Calculated properties

We ran EV93 on Zr_Sc in cubic Sc2IrCu (space group Fm-3m) (1/16 substitution) and found that its density of states within about 0.4 eV of the Fermi energy is 0.610 states/eV per atom.
We ran PBEsol on neutral V_Co in tetragonal Cr2Co (space group I4/mmm) (27-site supercell) and found that its density of states within about 0.4 eV of the Fermi energy is 1.014 states/eV per atom.
We ran r2SCAN on tetragonal NbS2 (space group P4_2/mnm) and found that its density of states within about 0.4 eV of the Fermi energy is 0.541 states/eV per atom.
We ran HSE06 on Ta_Cu in infinite-layer CaCuO2 (1/8 substitution) and found that its density of states within about 0.4 eV of the Fermi energy is 0.143 states/eV per atom.
When Hf_Zr (site 1 of 2) in rhombohedral Zr2WTi2C5 (space group R3m) (1/8 substitution) is calculated with PBEsol, the density of states within about 0.4 eV of the Fermi energy is 0.262 states/eV per atom.
When rhombohedral MgSnIn4Se8 (space group R3m) is calculated with r2SCAN+SOC, the density of states within about 0.4 eV of the Fermi energy is 0.192 states/eV per atom.
We ran PBEsol on Ca substituting for Rh in WRh3 (space group P63/mmc) (1 in 18) and found that its density of states within about 0.4 eV of the Fermi energy is 0.714 states/eV per atom.
We ran optB88-vdW on Zn substituting for Ir in Cr3Ir (space group Pm-3n) (1 in 8) and found that its density of states within about 0.4 eV of the Fermi energy is 1.315 states/eV per atom.
When Pb substituting for Sn in VSnO2 (space group R-3m) (25% Pb) is calculated with r2SCAN (remark: doubtful), the density of states within about 0.4 eV of the Fermi energy is 0.445 states/eV per atom.
We ran r2SCAN+D3(BJ)-ATM+SOC on hexagonal Hf2AuN (space group P6_3/mmc) and found that its density of states within about 0.4 eV of the Fermi energy is 0.399 states/eV per atom.
We ran r2SCAN on neutral Co_Si (6-fold site) in orthorhombic Hf3Co4Si4 (space group Immm) (33-site supercell) and found that its density of states within about 0.4 eV of the Fermi energy is 0.691 states/eV per atom.
We ran HSE06 on Br_S (4-fold site) in hexagonal V3S4 (space group P6_3/m) (dopant: Br, 6.25%) and found that its density of states within about 0.4 eV of the Fermi energy is 0.175 states/eV per atom.